With r2SCAN+rVV10, we obtain for Sn(Bi) in La5Cu2Bi in #140 (substituted fraction x = 1/4) a DOS near E_F (about ±0.4 eV) of 1.104 states/eV per atom.

With DFT-r2SCAN, we obtain for Hf substituting for Nb in NbAu2 in I4/mmm (1 in 9) a DOS near E_F (about ±0.4 eV) of 0.618 states/eV per atom.

With DFT-r2SCAN, we obtain for Cu(Au) (14-fold site) in Ca3Au4Sn in #166 (substituted fraction x = 1/16) a DOS near E_F (about ±0.4 eV) of 0.370 states/eV per atom.

With DFT-r2SCAN, we obtain for Co(Ag)^0 (site 2 of 2) in Co3Ag2Cu3 in #8 (periodic cell with 24 atoms) a DOS near E_F (about ±0.4 eV) of 0.600 states/eV per atom, an electron spin polarization in an energy window around E_F of -56.26 %, a total magnetization of the cell of 18.49 μB and a largest atomic spin magnetic moment of 1.971 μB.

With rev-vdW-DF2, we obtain for Cd(Zn) in Ca3Pt7Zn2 in #12 (substituted fraction x = 1/6) a DOS near E_F (about ±0.4 eV) of 0.519 states/eV per atom.

Calculations on Rh(Al)^0 in RhCoAl2 in #225 (periodic cell with 32 atoms) with HSE12s yield a DOS near E_F (about ±0.4 eV) of 0.267 states/eV per atom.

With WC, we obtain for Ti2Ni-type Hf2Rh a DOS near E_F (about ±0.4 eV) of 0.910 states/eV per atom.

With r2SCAN+rVV10, we obtain for Au(Ti) in CdI2-type TiTe2 (substituted fraction x = 1/9) a DOS near E_F (about ±0.4 eV) of 0.482 states/eV per atom.

Calculations on Pd(Y)^0 in Y2TiPd9 in #123 (periodic cell with 24 atoms) with MS-PBEl yield a DOS near E_F (about ±0.4 eV) of 0.662 states/eV per atom.

Calculations on Ta(Hf) (next to 6 N) in Hf2VCN2 in #156 (substituted fraction x = 1/8) with BEEF-vdW (remark: doubtful: the cells may differ in a second way, such as a distortion that only some of them made, so their differences needn't come from the stated change) yield a DOS near E_F (about ±0.4 eV) of 0.382 states/eV per atom.

Calculations on a neutral Rh-on-Ir antisite in Mg3Ir2RhSn3 in P-62m (27-atom cell) with DFT-HSE06 yield a DOS near E_F (about ±0.4 eV) of 0.349 states/eV per atom.

With DFT-r2SCAN, we obtain for a neutral Sc vacancy (13-fold site) in Sc4Ir2Pt in R-3m (28-atom cell) a DOS near E_F (about ±0.4 eV) of 0.513 states/eV per atom.